DFT results

amorphous SiO2 with a surface OH density of 4.1 nm⁻², etch step (*O)3SiCl + HCl(g) → (*O)2SiCl2 + *OH (HCl breaking the Si-O back bond), four-coordinate Si site, Si-O = 1.61/1.62/1.64 Å and Si-Cl = 2.04 Å in the initial state, 1.64 Å bond dissociates, 1.45 nm² periodic cell by RPBE//r2SCAN+rVV10 (remark: r2SCAN+rVV10 missed its lab check on barriers; one patch of a glass that a learned potential made; one site of one small amorphous model; the reference surface relaxed to a lower form; the surface is metastable, as it has a lower form) -> E(TS) − E(adsorbed reactants) 1.41 eV, energy of the transition state with respect to the infinitely separated reactants 1.30 eV, back-reaction barrier 1.90 eV
bare Mo(110) surface, reaction [C6H5O]* + MoO2Cl2 → Cl* + [C6H5O]MoO2Cl* at a full inhibitor layer of phenol (bound by phenol → C6H5O* + ½ H2; 2.6 per nm²), surface cell area 1.54 nm², p = 10 Pa by transition-state theory on r2SCAN+rVV10 (remark: not checked against measurements; from a constrained structure, not a true saddle; the top may be a constrained point on the way into the layer; with estimated vibrations) -> log10(A / s⁻¹) for the reaction from the adsorbed state at 400 °C 13.2, log10 of the rate constant from the adsorbed state in s⁻¹ at 400 °C 3.3
gas-phase dissociative electron attachment e⁻ + SnMe(NMe2)3 → SnMe(NMe2)2⁻ + NMe2 by B2GP-PLYP-D3(BJ)//ωB97X-D3(BJ) (remark: not checked against measurements) -> thermodynamic threshold energy at 0 K 0.61 eV
gas-phase reaction Al(CH3)Br2 → AlBr + CH3Br by optB88-vdW//PBE0-D3(BJ) (remark: not checked against measurements) -> reaction enthalpy at 298 K 259.0 kJ/mol
Co(0001) surface covered with Me-amd ligands, 0.85 nm² cell, Me-amd: N,N'-dimethylacetamidinate by RPBE//rev-vdW-DF2 (remark: not checked against measurements) -> integral formation energy per adsorbate at 1.2 nm⁻² coverage, vs. CH4(g), NH3(g) and H2(g) 5.42 eV, integral formation energy per adsorbate at 2.4 nm⁻² coverage, vs. CH4(g), NH3(g) and H2(g) 5.60 eV, integral formation energy per adsorbate at 3.5 nm⁻² coverage, vs. CH4(g), NH3(g) and H2(g) 6.15 eV
reaction CuClBr(g) + e⁻ → CuBr⁺(g) + Cl⁻(g) + e⁻ by CCSD(T)//ωB97X-D3(BJ) (remark: not checked against measurements) -> thermodynamic threshold energy at 0 K 8.50 eV
reaction Al(C2H5)2(Cp)* → Al(C2H5)(Cp)* + C2H5* on Al-terminated θ-CuAl2(001) by harmonic transition-state theory on rev-vdW-DF2 (remark: this method missed its lab check on barriers) -> log10 of the forward rate constant in s⁻¹ at 200 °C 10.2, log10 of the forward rate constant in s⁻¹ at 300 °C 10.7, log10 of the forward rate constant in s⁻¹ at 400 °C 11.1, log10 of the reaction probability per gas-surface collision at 300 °C -0.1
neutral Mn atom interacting with a neutral Pd atom in vacuum, state: lowest found, energy reference: free atoms by scalar-relativistic LDA (remark: not checked against measurements) -> E_int at R = 0.25 Å 11626.1 eV, E_int at R = 0.3 Å 7470.1 eV, E_int at R = 0.35 Å 5014.0 eV, E_int at R = 0.4 Å 3488.7 eV, E_int at R = 0.45 Å 2496.6 eV, E_int at R = 0.5 Å 1836.5 eV